Relaxed structures from a DFT study of the reaction O-Ti(NMe2)3* + H2O → O-Ti(NMe2)2(OH)* + HNMe2 (co-reactant's ligand exchange; following O-H* + Ti(NMe2)4 → O-Ti(NMe2)3* + HNMe2; the grafted Ti is bonded to two O and one OH of the surface) on hydroxylated monoclinic ZrO2(001), with 7.5 bridging OH per nm²

They can include metastable forms, forms that only their symmetry keeps from distorting, and reference structures, such as a clean host or a free molecule. Many lattices were held, and may come from another functional. Learned potentials proposed many of the starting structures, and made any amorphous part.

A slab (6 C, 33 H, 3 N, 72 O, 1 Ti and 32 Zr atoms), relaxed in r2SCAN+rVV10 with the first 36 atoms held:
147
Lattice="10.2553 0 0 0 10.4642 0 0 0 27.5" pbc="T T F"
H 3.344 1.965 6.001
H 8.471 1.965 6.001
H 3.344 7.197 6
H 8.47 7.197 6.002
O 3.894 1.322 6.456
O 9.021 1.323 6.457
O 3.893 6.554 6.456
O 9.021 6.554 6.457
H 0.603 0.282 6.557
H 5.73 0.278 6.562
H 0.602 5.511 6.561
H 5.73 5.51 6.561
O 4.349 3.903 6.783
O 9.478 3.904 6.783
O 4.349 9.136 6.783
O 9.477 9.136 6.783
O 1.222 0.825 7.076
O 6.349 0.824 7.077
O 1.222 6.057 7.077
O 6.349 6.056 7.077
Zr 3.026 5.014 7.702
Zr 8.153 5.014 7.702
Zr 3.026 10.246 7.702
Zr 8.154 10.246 7.702
Zr 5.121 2.435 7.93
Zr 10.249 2.435 7.93
Zr 5.122 7.667 7.93
Zr 10.249 7.667 7.93
O 1.74 3.493 8.247
O 6.868 3.492 8.246
O 1.74 8.725 8.247
O 6.868 8.724 8.246
O 3.649 1.244 9.036
O 8.777 1.244 9.037
O 3.649 6.476 9.036
O 8.777 6.476 9.037
O 4.072 3.925 9.331
O 9.2 3.925 9.334
O 4.075 9.157 9.335
O 9.195 9.158 9.345
O 0.856 1.641 9.85
O 5.99 1.644 9.849
O 0.861 6.875 9.844
O 5.984 6.881 9.847
Zr 2.501 2.796 10.232
Zr 7.633 2.799 10.24
Zr 2.503 8.03 10.236
Zr 7.623 8.037 10.246
Zr 4.779 0.215 10.679
Zr 9.885 0.221 10.683
Zr 4.759 5.453 10.671
Zr 9.889 5.457 10.673
O 1.315 4.289 10.982
O 6.453 4.294 10.975
O 1.315 9.517 10.985
O 6.461 9.523 11.007
O 3.198 1.332 11.62
O 3.187 6.567 11.626
O 8.312 6.57 11.633
O 8.312 1.334 11.654
O 3.655 3.878 11.901
O 8.795 3.865 11.911
O 3.669 9.104 11.911
O 8.794 9.113 11.946
O 0.397 0.912 12.573
O 5.535 0.91 12.581
O 0.39 6.152 12.571
O 5.529 6.151 12.562
Zr 2.084 4.989 12.864
Zr 7.238 5.007 12.851
Zr 2.092 10.213 12.864
Zr 7.25 10.232 12.925
Zr 4.331 2.411 13.28
Zr 9.469 2.404 13.326
Zr 4.358 7.654 13.305
Zr 9.471 7.662 13.336
O 6.003 3.558 13.643
O 0.88 3.53 13.671
O 0.893 8.761 13.679
O 6.047 8.757 13.672
O 2.754 1.285 14.193
O 2.773 6.521 14.213
O 7.892 6.528 14.237
O 7.897 1.313 14.292
O 3.217 3.978 14.481
O 8.341 3.995 14.468
O 3.219 9.197 14.48
O 8.38 9.248 14.572
O 5.048 1.791 15.274
O 5.071 7.013 15.33
O 10.198 6.977 15.332
O 10.204 1.767 15.363
Zr 6.798 2.824 15.524
Zr 1.736 2.777 15.593
Zr 1.719 7.995 15.592
Zr 6.87 8.006 15.603
Zr 3.822 0.206 15.816
Zr 3.804 5.455 15.838
Zr 8.932 5.411 15.865
Zr 8.959 0.271 16.051
O 5.649 9.674 16.346
O 0.553 4.46 16.377
O 5.644 4.475 16.377
O 0.515 9.6 16.408
O 2.54 1.334 16.744
H 6.253 10.348 16.736
O 7.35 1.293 16.828
H 1.178 5.098 16.784
H 6.284 5.104 16.78
O 2.453 6.53 16.786
O 7.585 6.495 16.802
O 8.114 3.762 17.009
H 1.108 10.104 16.991
O 2.983 3.885 17.07
O 2.961 9.122 17.068
O 8.04 9.069 17.11
H 3.568 3.206 17.423
H 3.508 8.469 17.514
H 8.567 8.412 17.574
H 0.814 2.362 18.229
N 9.432 1.019 18.353
Ti 8.011 2.541 18.396
H 4.468 1.404 18.547
H 10.118 4.602 18.638
H 1.266 0.716 18.677
H 5.888 0.359 18.785
C 0.491 1.484 18.794
N 6.245 2.401 19.147
H 4.672 3.823 19.131
C 5.378 1.248 19.159
H 7.932 10.208 19.156
C 8.947 0.079 19.373
H 9.586 9.647 19.418
H 6.25 4.44 19.649
C 5.587 3.573 19.691
C 9.817 4.533 19.686
H 0.46 1.775 19.853
N 8.765 3.555 19.861
H 9.491 5.531 20.024
H 5.022 1.025 20.178
H 0.465 4.274 20.263
H 8.972 0.543 20.372
H 5.29 3.415 20.74
C 8.431 3.407 21.26
H 7.621 2.686 21.389
H 8.114 4.367 21.7
H 9.298 3.06 21.846

A slab (6 C, 33 H, 3 N, 72 O, 1 Ti and 32 Zr atoms), relaxed in r2SCAN+rVV10 with the first 36 atoms held:
147
Lattice="10.2553 0 0 0 10.4642 0 0 0 27.5" pbc="T T F"
H 3.344 1.965 6.001
H 8.471 1.965 6.001
H 3.344 7.197 6
H 8.47 7.197 6.002
O 3.894 1.322 6.456
O 9.021 1.323 6.457
O 3.893 6.554 6.456
O 9.021 6.554 6.457
H 0.603 0.282 6.557
H 5.73 0.278 6.562
H 0.602 5.511 6.561
H 5.73 5.51 6.561
O 4.349 3.903 6.783
O 9.478 3.904 6.783
O 4.349 9.136 6.783
O 9.477 9.136 6.783
O 1.222 0.825 7.076
O 6.349 0.824 7.077
O 1.222 6.057 7.077
O 6.349 6.056 7.077
Zr 3.026 5.014 7.702
Zr 8.153 5.014 7.702
Zr 3.026 10.246 7.702
Zr 8.154 10.246 7.702
Zr 5.121 2.435 7.93
Zr 10.249 2.435 7.93
Zr 5.122 7.667 7.93
Zr 10.249 7.667 7.93
O 1.74 3.493 8.247
O 6.868 3.492 8.246
O 1.74 8.725 8.247
O 6.868 8.724 8.246
O 3.649 1.244 9.036
O 8.777 1.244 9.037
O 3.649 6.476 9.036
O 8.777 6.476 9.037
O 4.074 3.926 9.341
O 9.195 3.925 9.345
O 4.071 9.157 9.332
O 9.199 9.155 9.334
O 0.863 1.64 9.839
O 5.987 1.644 9.844
O 0.86 6.87 9.845
O 5.989 6.873 9.853
Zr 2.502 2.798 10.238
Zr 7.62 2.808 10.248
Zr 2.501 8.026 10.234
Zr 7.632 8.031 10.24
Zr 4.759 0.222 10.668
Zr 9.887 0.225 10.671
Zr 4.778 5.449 10.69
Zr 9.887 5.455 10.68
O 1.318 4.286 10.991
O 6.453 4.287 11.016
O 1.311 9.51 10.987
O 6.443 9.515 10.986
O 3.19 1.334 11.618
O 8.312 1.34 11.629
O 3.194 6.567 11.634
O 8.316 6.566 11.641
O 3.665 3.874 11.926
O 8.792 3.888 11.944
O 3.657 9.11 11.907
O 8.788 9.101 11.913
O 0.397 0.927 12.552
O 5.53 0.923 12.559
O 5.527 6.145 12.6
O 0.407 6.155 12.569
Zr 2.093 4.989 12.867
Zr 7.253 5.005 12.936
Zr 2.083 10.225 12.863
Zr 7.222 10.22 12.865
Zr 4.364 2.418 13.308
Zr 9.46 2.424 13.316
Zr 9.453 7.634 13.321
Zr 4.34 7.664 13.297
O 0.896 3.535 13.668
O 6.033 3.547 13.696
O 0.871 8.772 13.694
O 5.995 8.781 13.678
O 2.79 1.284 14.195
O 7.881 1.297 14.217
O 2.753 6.532 14.233
O 7.899 6.545 14.252
O 3.225 3.981 14.513
O 3.203 9.21 14.479
O 8.333 9.21 14.477
O 8.383 4 14.581
O 10.22 1.699 15.259
O 5.079 1.771 15.329
O 5.014 7.029 15.348
O 10.198 6.999 15.353
Zr 1.68 2.771 15.573
Zr 6.862 2.8 15.614
Zr 1.704 8.006 15.577
Zr 6.844 7.98 15.6
Zr 3.815 0.217 15.831
Zr 8.922 0.201 15.829
Zr 3.811 5.453 15.825
Zr 9.033 5.451 16.101
O 5.612 4.456 16.397
O 0.534 9.688 16.381
O 5.631 9.657 16.423
O 0.55 4.257 16.465
O 2.478 1.303 16.768
O 7.597 1.293 16.78
H 6.253 5.112 16.768
O 2.343 6.419 16.811
O 7.449 6.482 16.784
H 1.16 10.32 16.796
H 6.261 10.256 16.87
O 2.966 9.06 17.04
O 8.092 9.083 17.03
O 8.024 3.835 17.145
O 2.972 3.883 17.119
H 3.603 8.458 17.441
H 8.664 8.448 17.472
H 8.5 3.125 17.59
H 3.524 3.24 17.578
H 0.038 2.216 17.736
H 0.511 7.984 18.024
Ti 1.415 4.931 18.152
N 9.925 6.039 18.372
C 0.194 2.219 18.818
C 10.194 7.423 18.763
H 4.246 6.976 18.973
H 9.255 7.964 18.964
H 0.793 1.329 19.069
H 2.596 7.616 19.151
H 9.465 2.097 19.305
N 0.842 3.439 19.25
H 8.764 4.491 19.268
H 8.032 6.1 19.313
H 4.694 4.661 19.427
N 2.763 5.534 19.446
C 8.979 5.547 19.392
C 3.294 6.875 19.536
H 0.491 7.465 19.715
H 3.376 3.573 19.922
C 3.738 4.602 19.98
H 9.388 5.705 20.401
H 3.53 7.135 20.58
C 0.897 3.435 20.704
H 3.969 4.821 21.034
H 1.468 2.57 21.079
H 10.138 3.353 21.123
H 1.351 4.351 21.078

A slab (6 C, 33 H, 3 N, 72 O, 1 Ti and 32 Zr atoms), relaxed in r2SCAN+rVV10 with the first 36 atoms held:
147
Lattice="10.2553 0 0 0 10.4642 0 0 0 27.5" pbc="T T F"
H 3.344 1.965 6.001
H 8.471 1.965 6.001
H 3.344 7.197 6
H 8.47 7.197 6.002
O 3.894 1.322 6.456
O 9.021 1.323 6.457
O 3.893 6.554 6.456
O 9.021 6.554 6.457
H 0.603 0.282 6.557
H 5.73 0.278 6.562
H 0.602 5.511 6.561
H 5.73 5.51 6.561
O 4.349 3.903 6.783
O 9.478 3.904 6.783
O 4.349 9.136 6.783
O 9.477 9.136 6.783
O 1.222 0.825 7.076
O 6.349 0.824 7.077
O 1.222 6.057 7.077
O 6.349 6.056 7.077
Zr 3.026 5.014 7.702
Zr 8.153 5.014 7.702
Zr 3.026 10.246 7.702
Zr 8.154 10.246 7.702
Zr 5.121 2.435 7.93
Zr 10.249 2.435 7.93
Zr 5.122 7.667 7.93
Zr 10.249 7.667 7.93
O 1.74 3.493 8.247
O 6.868 3.492 8.246
O 1.74 8.725 8.247
O 6.868 8.724 8.246
O 3.649 1.244 9.036
O 8.777 1.244 9.037
O 3.649 6.476 9.036
O 8.777 6.476 9.037
O 4.074 3.927 9.34
O 9.196 3.926 9.344
O 4.07 9.157 9.333
O 9.199 9.156 9.334
O 0.863 1.64 9.841
O 5.986 1.648 9.845
O 0.859 6.871 9.845
O 5.987 6.878 9.855
Zr 2.502 2.799 10.237
Zr 7.62 2.809 10.247
Zr 2.5 8.027 10.234
Zr 7.632 8.032 10.24
Zr 4.76 0.223 10.669
Zr 9.888 0.225 10.671
Zr 4.777 5.45 10.688
Zr 9.886 5.456 10.68
O 1.318 4.289 10.987
O 6.458 4.297 11.007
O 1.31 9.509 10.991
O 6.446 9.518 10.984
O 3.189 1.336 11.622
O 8.315 1.342 11.629
O 3.195 6.571 11.63
O 8.315 6.567 11.642
O 3.665 3.875 11.919
O 8.795 3.889 11.942
O 3.657 9.115 11.909
O 8.79 9.1 11.916
O 0.395 0.924 12.556
O 5.532 0.92 12.557
O 5.523 6.143 12.604
O 0.405 6.156 12.57
Zr 2.094 4.992 12.861
Zr 7.252 5.008 12.932
Zr 2.08 10.224 12.869
Zr 7.228 10.223 12.865
Zr 4.357 2.413 13.302
Zr 9.467 2.429 13.314
Zr 9.452 7.634 13.326
Zr 4.347 7.674 13.295
O 0.904 3.531 13.66
O 6.039 3.533 13.668
O 0.871 8.769 13.701
O 6.003 8.788 13.673
O 2.784 1.28 14.203
O 7.89 1.3 14.219
O 2.756 6.537 14.223
O 7.896 6.548 14.255
O 3.229 3.978 14.503
O 3.203 9.211 14.488
O 8.34 9.218 14.485
O 8.385 4.002 14.575
O 10.228 1.71 15.27
O 5.078 1.767 15.315
O 5.018 7.052 15.342
O 10.197 6.996 15.362
Zr 1.681 2.784 15.581
Zr 6.862 2.795 15.587
Zr 1.707 8.002 15.582
Zr 6.851 7.997 15.606
Zr 3.813 0.222 15.839
Zr 8.925 0.217 15.838
Zr 3.831 5.461 15.791
Zr 9.026 5.446 16.099
O 5.632 4.474 16.329
O 0.563 4.285 16.43
O 0.53 9.68 16.386
O 5.625 9.669 16.428
H 6.267 5.116 16.73
O 2.505 1.343 16.787
O 7.59 1.304 16.783
O 2.355 6.409 16.801
O 7.46 6.513 16.793
H 1.152 10.283 16.837
H 6.259 10.272 16.867
O 8.084 9.115 17.041
O 7.982 3.847 17.12
O 3.041 3.946 17.127
O 2.949 9.065 17.053
H 3.548 8.464 17.508
H 8.642 8.483 17.504
H 3.532 3.244 17.569
H 8.283 3.166 17.726
H 9.907 2.528 17.91
H 0.277 7.906 17.948
Ti 1.446 4.947 18.125
N 9.875 5.915 18.372
H 4.254 6.362 18.398
H 0.679 1.304 18.662
C 10.047 7.324 18.732
C 0.196 2.28 18.823
H 9.068 7.775 18.964
N 1.181 3.3 19.124
H 7.956 5.745 19.249
H 8.938 4.274 19.363
C 8.974 5.359 19.397
C 3.826 6.447 19.402
N 2.556 5.774 19.505
H 2.624 1.845 19.595
H 9.727 2.151 19.645
H 0.396 7.443 19.641
H 3.745 7.523 19.637
C 2.166 2.747 20.035
H 4.565 6.023 20.101
H 2.952 3.47 20.247
H 9.31 5.649 20.403
C 2.098 5.799 20.882
H 1.704 2.44 20.987
H 1.165 5.243 20.992
H 1.927 6.831 21.23
H 2.84 5.355 21.565

A slab (6 C, 33 H, 3 N, 72 O, 1 Ti and 32 Zr atoms), relaxed in r2SCAN+rVV10 with the first 36 atoms held:
147
Lattice="10.2553 0 0 0 10.4642 0 0 0 27.5" pbc="T T F"
H 3.344 1.965 6.001
H 8.471 1.965 6.001
H 3.344 7.197 6
H 8.47 7.197 6.002
O 3.894 1.322 6.456
O 9.021 1.323 6.457
O 3.894 6.554 6.456
O 9.021 6.554 6.456
H 0.603 0.282 6.557
H 5.73 0.278 6.562
H 0.602 5.511 6.561
H 5.73 5.51 6.561
O 4.349 3.903 6.783
O 9.478 3.904 6.783
O 4.349 9.136 6.783
O 9.477 9.136 6.783
O 1.222 0.825 7.076
O 6.349 0.824 7.078
O 1.222 6.057 7.077
O 6.349 6.056 7.077
Zr 3.026 5.014 7.702
Zr 8.153 5.014 7.702
Zr 3.026 10.246 7.702
Zr 8.154 10.246 7.702
Zr 5.121 2.435 7.93
Zr 10.249 2.435 7.93
Zr 5.122 7.667 7.93
Zr 10.249 7.667 7.93
O 1.74 3.493 8.247
O 6.868 3.492 8.246
O 1.74 8.725 8.247
O 6.868 8.724 8.246
O 3.649 1.244 9.036
O 8.777 1.244 9.037
O 3.649 6.476 9.036
O 8.777 6.476 9.036
O 4.075 3.927 9.34
O 9.196 3.927 9.345
O 4.071 9.157 9.333
O 9.198 9.156 9.334
O 0.862 1.643 9.842
O 5.986 1.648 9.846
O 0.857 6.874 9.848
O 5.987 6.877 9.854
Zr 2.502 2.801 10.237
Zr 7.621 2.809 10.247
Zr 2.501 8.028 10.234
Zr 7.631 8.032 10.24
Zr 4.76 0.223 10.669
Zr 9.888 0.224 10.671
Zr 4.777 5.45 10.688
Zr 9.885 5.457 10.68
O 1.32 4.295 10.984
O 6.457 4.295 11.009
O 1.314 9.513 10.985
O 6.446 9.52 10.984
O 3.189 1.337 11.621
O 8.314 1.342 11.628
O 3.195 6.57 11.632
O 8.314 6.569 11.642
O 3.665 3.877 11.921
O 8.793 3.889 11.942
O 3.659 9.114 11.908
O 8.789 9.103 11.915
O 0.393 0.917 12.557
O 5.529 0.921 12.561
O 5.527 6.143 12.601
O 0.4 6.152 12.577
Zr 2.091 4.991 12.864
Zr 7.253 5.006 12.93
Zr 2.084 10.226 12.866
Zr 7.225 10.225 12.865
Zr 4.354 2.417 13.306
Zr 9.466 2.425 13.312
Zr 9.456 7.644 13.323
Zr 4.344 7.669 13.295
O 0.909 3.516 13.646
O 6.038 3.541 13.679
O 0.88 8.767 13.691
O 6.005 8.779 13.67
O 2.78 1.282 14.201
O 7.885 1.304 14.215
O 2.752 6.536 14.226
O 7.907 6.541 14.258
O 3.224 3.979 14.504
O 3.207 9.212 14.487
O 8.337 9.225 14.484
O 8.395 3.99 14.579
O 10.212 1.715 15.275
O 5.066 1.782 15.316
O 5.019 7.04 15.339
O 10.189 7.032 15.362
Zr 1.669 2.783 15.58
Zr 6.859 2.788 15.594
Zr 1.711 8.008 15.582
Zr 6.84 8.005 15.606
Zr 3.809 0.226 15.837
Zr 8.909 0.221 15.846
Zr 3.822 5.455 15.8
Zr 9.025 5.462 16.055
O 0.575 4.327 16.377
O 5.624 4.478 16.374
O 0.526 9.681 16.379
O 5.623 9.675 16.415
H 6.272 5.187 16.634
O 2.497 1.343 16.784
O 7.511 1.256 16.757
O 2.356 6.416 16.809
O 7.437 6.501 16.784
H 1.145 10.288 16.83
H 6.262 10.313 16.806
O 8.086 9.102 17.04
O 8.039 3.838 17.076
O 3.028 3.937 17.127
O 2.949 9.073 17.053
H 3.54 8.474 17.519
H 8.665 8.468 17.472
H 3.512 3.231 17.57
H 7.634 3.974 17.936
H 0.27 7.898 17.938
H 9.624 2.674 18.034
Ti 1.419 4.934 18.105
H 0.515 1.36 18.427
N 9.851 5.911 18.358
H 4.182 6.455 18.444
C 10.037 7.318 18.723
C 0.074 2.307 18.782
H 9.065 7.781 18.961
N 1.117 3.278 19.063
H 7.941 5.753 19.256
H 2.538 1.771 19.426
H 8.942 4.271 19.368
C 8.961 5.359 19.389
C 3.738 6.497 19.443
N 2.506 5.75 19.517
H 0.395 7.426 19.627
H 9.762 2.064 19.696
H 3.593 7.563 19.697
C 2.124 2.669 19.913
H 2.937 3.366 20.117
H 4.489 6.103 20.148
H 9.296 5.653 20.394
H 1.691 2.345 20.873
C 2.052 5.703 20.895
H 1.15 5.095 20.988
H 1.829 6.712 21.282
H 2.821 5.275 21.56

A slab (6 C, 33 H, 3 N, 72 O, 1 Ti and 32 Zr atoms), relaxed in r2SCAN+rVV10 with the first 36 atoms held:
147
Lattice="10.2553 0 0 0 10.4642 0 0 0 30" pbc="T T F"
H 3.344 1.965 6.001
H 8.471 1.965 6.001
H 3.344 7.197 6
H 8.47 7.197 6.002
O 3.894 1.322 6.456
O 9.021 1.323 6.457
O 3.894 6.554 6.456
O 9.021 6.554 6.456
H 0.603 0.282 6.557
H 5.73 0.278 6.562
H 0.602 5.511 6.561
H 5.73 5.51 6.561
O 4.349 3.903 6.783
O 9.478 3.904 6.783
O 4.349 9.136 6.783
O 9.477 9.136 6.783
O 1.222 0.825 7.076
O 6.349 0.824 7.078
O 1.222 6.057 7.077
O 6.349 6.056 7.077
Zr 3.026 5.014 7.702
Zr 8.153 5.014 7.702
Zr 3.026 10.246 7.702
Zr 8.154 10.246 7.702
Zr 5.121 2.435 7.93
Zr 10.249 2.435 7.93
Zr 5.122 7.667 7.93
Zr 10.249 7.667 7.93
O 1.74 3.493 8.247
O 6.868 3.492 8.246
O 1.74 8.725 8.247
O 6.868 8.724 8.246
O 3.649 1.244 9.036
O 8.777 1.244 9.037
O 3.649 6.476 9.036
O 8.777 6.476 9.036
O 4.075 3.926 9.34
O 9.196 3.926 9.344
O 4.071 9.156 9.334
O 9.199 9.155 9.334
O 0.863 1.641 9.842
O 5.986 1.646 9.846
O 0.858 6.872 9.848
O 5.987 6.875 9.853
Zr 2.502 2.798 10.238
Zr 7.622 2.806 10.247
Zr 2.501 8.026 10.235
Zr 7.631 8.03 10.241
Zr 4.761 0.222 10.669
Zr 9.89 0.222 10.67
Zr 4.776 5.448 10.687
Zr 9.886 5.454 10.679
O 1.321 4.292 10.985
O 6.458 4.292 11.008
O 1.314 9.509 10.988
O 6.447 9.516 10.985
O 3.191 1.334 11.622
O 8.316 1.337 11.628
O 3.196 6.567 11.633
O 8.315 6.564 11.641
O 3.667 3.873 11.922
O 8.794 3.884 11.942
O 3.661 9.11 11.91
O 8.791 9.098 11.917
O 0.396 0.912 12.557
O 5.532 0.918 12.561
O 0.401 6.147 12.578
O 5.528 6.139 12.6
Zr 2.093 4.985 12.866
Zr 7.254 5.001 12.927
Zr 2.085 10.219 12.869
Zr 7.226 10.219 12.867
Zr 4.359 2.413 13.306
Zr 9.47 2.419 13.312
Zr 9.458 7.638 13.325
Zr 4.345 7.663 13.296
O 0.913 3.509 13.647
O 6.041 3.535 13.68
O 0.88 8.763 13.697
O 6.006 8.774 13.674
O 2.785 1.274 14.202
O 7.89 1.296 14.216
O 2.755 6.529 14.228
O 7.908 6.534 14.257
O 3.228 3.972 14.505
O 3.208 9.203 14.489
O 8.339 9.216 14.487
O 8.399 3.983 14.58
O 10.219 1.703 15.274
O 5.072 1.771 15.316
O 5.023 7.03 15.341
O 10.191 7.022 15.365
Zr 1.676 2.771 15.58
Zr 6.865 2.776 15.595
Zr 1.713 7.998 15.588
Zr 6.845 7.993 15.608
Zr 3.815 0.214 15.837
Zr 8.916 0.209 15.848
Zr 3.826 5.448 15.802
Zr 9.028 5.45 16.058
O 0.58 4.312 16.377
O 5.627 4.466 16.377
O 0.53 9.67 16.39
O 5.627 9.664 16.42
H 6.276 5.173 16.637
O 7.518 1.244 16.758
O 2.502 1.329 16.785
O 2.357 6.404 16.81
O 7.441 6.488 16.785
H 1.151 10.277 16.838
H 6.267 10.301 16.812
O 8.09 9.089 17.043
O 8.044 3.823 17.077
O 3.032 3.924 17.127
O 2.955 9.061 17.056
H 3.551 8.461 17.516
H 8.671 8.456 17.475
H 3.518 3.219 17.57
H 7.641 3.952 17.94
H 0.272 7.872 17.941
H 9.63 2.648 18.035
Ti 1.42 4.91 18.104
H 0.518 1.335 18.437
N 9.851 5.885 18.357
H 4.197 6.41 18.444
C 10.035 7.291 18.723
C 0.077 2.284 18.787
H 9.062 7.753 18.957
N 1.121 3.255 19.066
H 7.939 5.724 19.249
H 2.54 1.747 19.432
H 8.943 4.244 19.364
C 8.96 5.331 19.384
C 3.747 6.461 19.441
N 2.511 5.723 19.512
H 0.389 7.399 19.631
H 9.764 2.045 19.701
H 3.609 7.529 19.689
C 2.127 2.646 19.917
H 2.94 3.343 20.12
H 4.492 6.065 20.151
H 9.291 5.626 20.39
H 1.693 2.326 20.878
C 2.049 5.68 20.886
H 1.142 5.077 20.973
H 1.829 6.69 21.271
H 2.809 5.247 21.556

A slab (6 C, 35 H, 3 N, 73 O, 1 Ti and 32 Zr atoms), relaxed in r2SCAN+rVV10 with the first 36 atoms held:
150
Lattice="10.2553 0 0 0 10.4642 0 0 0 30" pbc="T T F"
H 3.344 1.965 6.001
H 8.471 1.965 6.001
H 3.344 7.197 6
H 8.47 7.197 6.002
O 3.894 1.322 6.456
O 9.021 1.323 6.457
O 3.894 6.554 6.456
O 9.021 6.554 6.456
H 0.603 0.282 6.557
H 5.73 0.278 6.562
H 0.602 5.511 6.561
H 5.73 5.51 6.561
O 4.349 3.903 6.783
O 9.478 3.904 6.783
O 4.349 9.136 6.783
O 9.477 9.136 6.783
O 1.222 0.825 7.076
O 6.349 0.824 7.078
O 1.222 6.057 7.077
O 6.349 6.056 7.077
Zr 3.026 5.014 7.702
Zr 8.153 5.014 7.702
Zr 3.026 10.246 7.702
Zr 8.154 10.246 7.702
Zr 5.121 2.435 7.93
Zr 10.249 2.435 7.93
Zr 5.122 7.667 7.93
Zr 10.249 7.667 7.93
O 1.74 3.493 8.247
O 6.868 3.492 8.246
O 1.74 8.725 8.247
O 6.868 8.724 8.246
O 3.649 1.244 9.036
O 8.777 1.244 9.037
O 3.649 6.476 9.036
O 8.777 6.476 9.036
O 4.073 3.925 9.341
O 9.196 3.925 9.344
O 4.07 9.156 9.334
O 9.199 9.155 9.335
O 0.865 1.637 9.84
O 5.987 1.646 9.845
O 0.861 6.867 9.844
O 5.987 6.876 9.854
Zr 2.502 2.797 10.239
Zr 7.622 2.806 10.248
Zr 2.5 8.026 10.236
Zr 7.632 8.03 10.242
Zr 4.762 0.221 10.668
Zr 9.889 0.223 10.671
Zr 4.777 5.448 10.687
Zr 9.888 5.454 10.678
O 1.318 4.284 10.992
O 6.459 4.294 11.006
O 1.31 9.506 10.994
O 6.447 9.515 10.986
O 3.192 1.333 11.622
O 8.317 1.338 11.628
O 3.196 6.568 11.631
O 8.317 6.563 11.641
O 3.666 3.873 11.925
O 8.797 3.885 11.942
O 3.659 9.112 11.911
O 8.79 9.097 11.918
O 0.401 0.925 12.555
O 5.534 0.918 12.557
O 5.527 6.141 12.601
O 0.409 6.155 12.57
Zr 2.096 4.989 12.867
Zr 7.254 5.005 12.928
Zr 2.084 10.221 12.872
Zr 7.229 10.22 12.868
Zr 4.361 2.41 13.305
Zr 9.474 2.426 13.316
Zr 9.455 7.632 13.326
Zr 4.349 7.669 13.296
O 0.905 3.534 13.672
O 6.042 3.532 13.671
O 0.871 8.771 13.707
O 6.004 8.784 13.678
O 2.789 1.276 14.203
O 7.897 1.296 14.218
O 2.761 6.532 14.225
O 7.9 6.543 14.253
O 3.233 3.972 14.514
O 3.205 9.205 14.489
O 8.341 9.212 14.487
O 8.39 3.998 14.574
O 10.236 1.703 15.272
O 5.088 1.757 15.312
O 5.024 7.042 15.343
O 10.2 6.991 15.361
Zr 1.685 2.784 15.593
Zr 6.866 2.791 15.588
Zr 1.709 7.999 15.584
Zr 6.856 7.987 15.609
Zr 3.82 0.215 15.837
Zr 8.931 0.21 15.839
Zr 3.833 5.456 15.799
Zr 9.035 5.436 16.093
O 5.634 4.463 16.336
O 0.53 9.67 16.396
O 5.63 9.659 16.431
O 0.567 4.279 16.453
H 6.27 5.104 16.738
O 2.52 1.342 16.785
O 7.6 1.301 16.782
O 2.347 6.403 16.796
O 7.469 6.499 16.793
H 1.153 10.265 16.855
H 6.263 10.256 16.878
O 8.086 9.107 17.04
O 7.99 3.838 17.123
O 3.035 3.947 17.145
O 2.952 9.06 17.053
H 3.541 8.465 17.528
H 8.647 8.483 17.511
H 3.54 3.259 17.593
H 8.327 3.129 17.678
H 9.95 2.54 17.971
H 0.276 7.912 17.978
Ti 1.453 4.978 18.146
H 4.31 6.302 18.317
N 9.88 5.916 18.388
H 0.829 1.34 18.593
C 0.286 2.261 18.846
C 10.033 7.327 18.753
H 9.046 7.768 18.963
N 1.219 3.328 19.195
H 7.939 5.723 19.205
H 8.93 4.263 19.343
C 3.925 6.378 19.34
H 2.838 1.987 19.383
C 8.956 5.35 19.384
N 2.603 5.824 19.468
H 3.954 7.445 19.623
H 9.86 2.021 19.678
H 0.359 7.453 19.676
C 2.313 2.756 19.974
H 4.649 5.859 19.99
H 3.026 3.528 20.262
H 9.258 5.647 20.399
C 2.156 5.94 20.844
H 1.943 2.263 20.884
H 0.212 3.636 21.01
H 1.151 5.539 20.977
H 2.146 6.993 21.168
H 2.818 5.397 21.538
O 10.181 3.442 21.919
H 9.259 3.711 21.948
